compound & case & functional & remark & result \\
\hline
As–Lu pair (neutral atoms, isolated) & spin-polarized (unrestricted), lowest state found & scalar-relativistic MP2 & unlike r2SCAN's & net number of unpaired spins (1.2 Å apart) 0.00 \\
amorphous SiO₂ with 4.1 OH/nm² & reaction O-H* + MoCl5 → O-MoCl4* + HCl at a full inhibitor layer of butanoic acid (bound by nPrCOOH + OH* → C4H7O2* + H2O; 3.4 per nm²), 1.45 nm² supercell & r2SCAN+rVV10 & not checked against measurements; an unconfirmed saddle; one patch of a glass that a learned potential made; the slab has a lower form & transition-state energy (relative to the separated reactants) 1.55 eV; activation barrier (from the adsorbed state) 2.82 eV; shift of the transition-state energy by the inhibitor (inhibited less uninhibited surface, each at its best site) 1.97 eV \\
clean Ru(0001) surface & Mo atom (in ClMoO; bonded to O and Cl, and to 2 Ru of the surface) of reacted MoOCl4 (split into ClMoO (on Ru) and 3 × Cl (on Ru)), θ = 0.99 nm⁻² & r2SCAN+rVV10 & other products may be lower & bond length Mo-O 1.78 Å; bond length Mo-Cl 2.28 Å; shortest bond length Mo-Ru (to the surface) 2.30 Å; longest bond length Mo-Ru (to the surface) 2.50 Å; height above the adsorbate-free surface's top heavy atom 1.9 Å \\
cubic diamond (carbon) & Naᵢ diffusion, path: the lowest for long-range travel, charge +1 & DFT-PBEsol & the same calculation in r2SCAN missed its lab check & lowest principal value of the saddle's elastic dipole less the ground state's orientation average (positive if it expands the crystal) -27.3 eV; middle principal value of the saddle's elastic dipole less the ground state's orientation average (positive if it expands the crystal) 17.7 eV; highest principal value of the saddle's elastic dipole less the ground state's orientation average (positive if it expands the crystal) 17.7 eV \\
gaseous AsMe2(SMe) & name: (methanethiolato)dimethylarsine & ωB97M-V//ωB97X-D3(BJ) & not checked against measurements; the ion is at best metastable & adiabatic electron affinity -0.21 eV; anion vertical detachment energy 1.05 eV \\
amorphous In-Ga-Zn oxide (In:Ga:Zn = 5:1:6) & Zn atom (neighbours O at 1.87, 1.97 and 2.03 Å; H at 1.63 Å; nearest metal Zn at 2.60 Å; 1.63 Å from the defect) at an O vacancy holding one H (charge -1; as H on metal; the missing O was bonded to 2 In and 2 Zn; nearest metals Zn at 2.0 Å, Zn at 2.1 Å, In at 2.1 Å, In at 2.3 Å and In at 3.7 Å) & HSE06 on r2SCAN geometries & such values missed their lab check; a learned potential made the glass; metals trap two of the electrons, and in HSE06 such forms are almost never as stable as charge +1; includes a lasting rearrangement of the glass & quadrupole coupling C_Q of ⁶⁷Zn -20.4 MHz; field-gradient asymmetry η 0.66 \\
H_i in a-In-Ga-Zn-O (In:Ga:Zn = 1:4:1) & site-averaged, EF at the CBM, relative to ½H₂ & HISS & a learned potential made the glass; not checked against measurements; some of its traps are shallow in r2SCAN, and may ionise in a larger cell & formation energy (charge -1) 0.07 eV \\
the third transition state in the aqueous cleavage of the Nb-O bond of NbO(OH)2-ONbO(OH)2 (a cluster model of Nb2O5) by H3PO4 & 3 further explicit waters, etchant at 1 mol/L, a path on which the metal first binds the new group; at this point: 2 H transfers & ωB97M-V/SMD//B3LYP-D4 & - & Nb-O Wiberg bond order (bond to the leaving group) 0.71; intrinsic atomic orbital charge on the central Nb 1.89 e; intrinsic atomic orbital charge on the leaving O -0.82 e \\
SiBr₂N(CH₃)₂ on the Sc/Si-terminated ScSi(010) surface (c < a < b setting) & - & rev-vdW-DF2 & this method missed its lab check; some starts fell apart, so it may be short-lived & formation energy (against CH4(g), NH3(g), SiH4(g), HBr(g) and H2(g)) -2.29 eV \\
MoOBr adspecies on the Si termination of tetragonal MoSi₂(112) & - & r2SCAN+rVV10//rev-vdW-DF2 & the same calculation in rev-vdW-DF2 missed its lab check & adsorption energy (negative if bound) -5.83 eV; formation energy (against Mo(s), HBr(g), H2O(g) and H2(g)) -2.64 eV \\
pyrrole adsorbed on bare NiSi(010), in the setting Pnma, whose b is the shortest axis & not dissociated, surface concentration 0.89E14 cm-2 & r2SCAN+rVV10 & not checked against measurements; the thin slab distorts; the surface is metastable, as it has a lower form & adsorption energy (negative if bound) -1.84 eV \\
t-phase (P42/nmc) HfO₂ with Gd and Sc dopants on 3.12% and 3.12% of the cation sites and compensating vacancies on 1.56% of the O sublattice & σ = 0, single SQS configuration, Hf₃₀GdScO₆₃ & DFT (LDA) & not checked against measurements; the tetragonal cell is distorted, and is tetragonal only on average & mean optical permittivity 5.13 \\